First-principles data

Q: What does DD-RSH-CAM give for a missing Cu atom (VCu) in Al3 Cu1 P2 Se2 (P-4m2)?
A: The (0/-) acceptor level above the valence band is 0.18 eV and the (0/-) acceptor level below the conduction band is 2.22 eV.

Task: estimate the HSE06 result for interstitial S in Ba3TiS5 (I4/mcm).
Answer: (2+/+) double donor level above the valence band 0.18 eV, (2+/+) double donor level below the conduction band 2.03 eV, (+/0) donor level above the valence band 0.23 eV, (+/0) donor level below the conduction band 1.98 eV, (0/2-) transition level above the valence band 1.99 eV and (0/2-) transition level below the conduction band 0.22 eV

Q: What does r2SCAN with HSE06 band edges give for S on the Ga site (SGa) in Ga2 S4 Zn1 (P-42m)?
A: The (0/-) acceptor level above the valence band is 1.52 eV, the (0/-) acceptor level below the conduction band is 1.66 eV, the (-/3-) transition level above the valence band is 2.57 eV and the (-/3-) transition level below the conduction band is 0.61 eV.

Task: estimate the r2SCAN with HSE06 band edges result for a missing Si atom (VSi) in olivine-type Mg2SiS4 (remark: further charges may be stable).
Answer: (2+/+) double donor level above the valence band 1.28 eV, (2+/+) double donor level below the conduction band 2.74 eV, (+/0) donor level above the valence band 1.62 eV, (+/0) donor level below the conduction band 2.41 eV, (3-/4-) transition level above the valence band 3.12 eV and (3-/4-) transition level below the conduction band 0.90 eV